Simulation summary

When the neutral point defect v_O in Ba2Hf7O16 (space group R-3, No. 148) is calculated with r2SCAN, the change in net spin moment caused by a single vacancy is 0.00 μB. We ran r2SCAN on a neutral Ca vacancy in Sr2CaMoO6 (space group P21/c) and found that its change in net spin moment caused by a single vacancy is 0.00 μB. We ran r2SCAN on the neutral point defect v_Sn in AsPd2Sn (space group P2_1/c, No. 14) and found that its change in net spin moment caused by a single vacancy is 0.00 μB. When the neutral point defect v_Se in AgAlMg2Se4 (space group I-42m, No. 121) is calculated with r2SCAN, the change in net spin moment caused by a single vacancy is 0.00 μB.